Computed values

With r2SCAN+rVV10, we obtain for monoclinic Zn2(O2)F4 (C2/m) a m_e* of 6.60 m_0.

Calculations on SiTe (C2) with r2SCAN+rVV10 yield a m_e* of 0.38 m_0.

Calculations on Ag2CuRhF6 (P21/c) with r²SCAN yield a m_e* of 0.50 m_0.

Calculations on monoclinic TlTcH2Cl8 (C2/m) with r2SCAN+rVV10 yield a m_e* of 3.80 m_0.

Calculations on trigonal SrVSeO6 (P-31c) with r²SCAN yield a m_e* of 7.80 m_0.

With r²SCAN, we obtain for monoclinic KTaS5 (P2_1/c) a m_e* of 2.50 m_0.

Calculations on hexagonal K5LiBi2 (P6_3/mmc) with r2SCAN+rVV10 yield a m_e* of 0.15 m_0.

Calculations on monoclinic MgCr2O6 (C2/m) with r2SCAN+U yield a m_e* of 6.40 m_0.

Calculations on Mn2O(PO4)2 (Pnma) with r2SCAN+U yield a m_e* of 2.70 m_0.

With r2SCAN+rVV10, we obtain for RbLiSeCl6 (P312) a m_e* of 4.30 m_0.

Calculations on Cd(IO3)2 (P212121) with r2SCAN+rVV10 yield a m_e* of 1.50 m_0.

With r2SCAN+rVV10, we obtain for monoclinic In2HfF6 (C2/m) a m_e* of 1.50 m_0.

Calculations on trigonal Ce2O2S (P-3m1) with r²SCAN yield a m_e* of 2.40 m_0.

With r²SCAN, we obtain for tetragonal Li2ZrTiRh2Sn2 (P-4m2) a m_e* of 2.30 m_0.

Calculations on monoclinic RbTlPbO3 (P2_1/m) with r²SCAN yield a m_e* of 0.58 m_0.

With r²SCAN, we obtain for orthorhombic Cm2S3 (Pnma) a m_e* of 0.47 m_0.

With r²SCAN, we obtain for monoclinic Na2Al2As3 (P2_1/c) a m_e* of 0.47 m_0.

With r2SCAN+rVV10, we obtain for monoclinic C14H10N2O (P2_1) a m_e* of 4.90 m_0.

Calculations on triclinic C16H18RuS2 (P-1) with r2SCAN+rVV10 yield a m_e* of 3.50 m_0.

With r²SCAN, we obtain for Eu2Be2GeO7 (P-421m) a m_e* of 40.00 m_0.

With r2SCAN+rVV10, we obtain for orthorhombic Cs4RbBr5 (Immm) a m_e* of 0.39 m_0.

With r2SCAN+rVV10, we obtain for monoclinic C8H15Cl3N2O4 (P2_1) a m_e* of 12.00 m_0.

With r²SCAN, we obtain for Mg3WO6 (R-3) a m_e* of 4.20 m_0.

Calculations on rhombohedral CsRbBi (R3m) with r2SCAN+rVV10 yield a m_e* of 0.33 m_0.

With r²SCAN, we obtain for monoclinic FeMo2S4 (C2/c) a m_e* of 3.00 m_0.

With r2SCAN+rVV10, we obtain for orthorhombic Cd2At3Br (Pmm2) a m_e* of 0.19 m_0.

Calculations on monoclinic C4H16As2N2O8 (P2_1/c) with r2SCAN+rVV10 yield a m_e* of 0.75 m_0.

Calculations on β-NaOH·4H2O with r2SCAN+rVV10 yield a m_e* of 0.53 m_0.

With r²SCAN, we obtain for weberite-type Ag2MgGaF7 a m_e* of 0.55 m_0.

With r²SCAN, we obtain for tetragonal Li6NI3 (I4/m) a m_e* of 0.35 m_0.

With r2SCAN+rVV10, we obtain for orthorhombic In3AsSe3 (Pmn2_1) a m_e* of 0.12 m_0.

With r2SCAN+rVV10, we obtain for KSbTe2S6 (R3) a m_e* of 0.52 m_0.